First-principles data

Task: estimate the MACE-MPA-0+D3(BJ) (machine-learned potential) result for alpha-mercuric iodide (P4_2/nmc).
Answer: elastic constant C44 2.86 GPa and Poisson's ratio (Hill average) 0.342
In the lab, HgI2 (P42/nmc) shows a Poisson's ratio of 0.328 (tetragonal, 293 K, Hill average of single-crystal elastic constants, ultrasonic pulse).